First-principles data

Within r2SCAN+rVV10, a-Ta0.67Ba0.33O2 (remark: a learned potential made the glass; this method failed its lab check; its conductivities tend to be low) is found to have an AF thermal conductivity at room temperature of 0.498 W/(m·K) and a thermal diffusivity (300 K) of 0.251 mm²/s.
Within r2SCAN+rVV10, a-Si0.56Al0.44O1.78 (remark: a learned potential made the glass; this method failed its lab check; its conductivities tend to be low) is found to have an AF thermal conductivity at room temperature of 0.985 W/(m·K) and a thermal diffusivity (300 K) of 0.513 mm²/s.
a-Hf0.58La0.34Sr0.08O1.75 was studied in r2SCAN+rVV10 (remark: a learned potential made the glass; this method failed its lab check; its conductivities tend to be low), where its AF thermal conductivity at room temperature equals 0.740 W/(m·K) and its thermal diffusivity (300 K) equals 0.322 mm²/s.
Within r2SCAN+rVV10, amorphous Sn62Ga20Hf10Si8 oxide (remark: a learned potential made the glass; this method failed its lab check; its conductivities tend to be low) is found to have an AF thermal conductivity at room temperature of 0.754 W/(m·K) and a thermal diffusivity (300 K) of 0.311 mm²/s.
Within r2SCAN+rVV10, amorphous Si74Mg20P6 oxide (remark: a learned potential made the glass; the cells have voids; this method failed its lab check; its conductivities tend to be low) is found to have an AF thermal conductivity at room temperature of 0.924 W/(m·K) and a thermal diffusivity (300 K) of 0.514 mm²/s.
Within r2SCAN+rVV10, a-In0.71Ga0.16Mg0.13O1.44 (remark: a learned potential made the glass; this method failed its lab check; its conductivities tend to be low) is found to have an AF thermal conductivity at room temperature of 0.795 W/(m·K) and a thermal diffusivity (300 K) of 0.313 mm²/s.
Within r2SCAN+rVV10, a-Se0.41Te0.28Sb0.19Si0.12 (remark: a learned potential made the glass; this method failed its lab check; its conductivities tend to be low) is found to have an AF thermal conductivity at room temperature of 0.131 W/(m·K) and a thermal diffusivity (300 K) of 0.109 mm²/s.
Within r2SCAN+rVV10, a-Se0.73Ge0.15P0.12 (remark: a learned potential made the glass; this method failed its lab check; its conductivities tend to be low) is found to have an AF thermal conductivity at room temperature of 0.139 W/(m·K) and a thermal diffusivity (300 K) of 0.107 mm²/s.
Within r2SCAN+rVV10, a-Si0.55Ca0.36Mg0.09O1.55 (remark: a learned potential made the glass; this method failed its lab check; its conductivities tend to be low) is found to have an AF thermal conductivity at room temperature of 0.831 W/(m·K) and a thermal diffusivity (300 K) of 0.407 mm²/s.
Within r2SCAN+rVV10, a-Zr0.74Hf0.2Si0.06Ox (remark: a learned potential made the glass; this method failed its lab check; its conductivities tend to be low) is found to have an AF thermal conductivity at room temperature of 0.940 W/(m·K) and a thermal diffusivity (300 K) of 0.376 mm²/s.
a-Se0.4Ge0.32As0.28 was studied in r2SCAN+rVV10 (remark: a learned potential made the glass; this method failed its lab check; its conductivities tend to be low), where its AF thermal conductivity at room temperature equals 0.177 W/(m·K) and its thermal diffusivity (300 K) equals 0.123 mm²/s.
Within r2SCAN+rVV10, a-Te0.72Sb0.28 (remark: a learned potential made the glass; this method failed its lab check; its conductivities tend to be low) is found to have an AF thermal conductivity at room temperature of 0.158 W/(m·K) and a thermal diffusivity (300 K) of 0.139 mm²/s.
Within r2SCAN+rVV10, amorphous Si81Al12B7 oxide (remark: a learned potential made the glass; the cells have voids; this method failed its lab check; its conductivities tend to be low) is found to have an AF thermal conductivity at room temperature of 0.891 W/(m·K) and a thermal diffusivity (300 K) of 0.544 mm²/s.
Within r2SCAN+rVV10, amorphous silicon calcium oxynitride (Si0.79Ca0.21O1.347N0.296) (remark: a learned potential made the glass; this method failed its lab check; its conductivities tend to be low) is found to have an AF thermal conductivity at room temperature of 0.853 W/(m·K) and a thermal diffusivity (300 K) of 0.461 mm²/s.
a-Te0.32Ge0.31Se0.3Sb0.07 was studied in r2SCAN+rVV10 (remark: a learned potential made the glass; this method failed its lab check; its conductivities tend to be low), where its AF thermal conductivity at room temperature equals 0.144 W/(m·K) and its thermal diffusivity (300 K) equals 0.115 mm²/s.
Within r2SCAN+rVV10, amorphous Hf59La41 oxynitride with 29% N (remark: a learned potential made the glass; this method failed its lab check; its conductivities tend to be low) is found to have an AF thermal conductivity at room temperature of 0.727 W/(m·K) and a thermal diffusivity (300 K) of 0.329 mm²/s.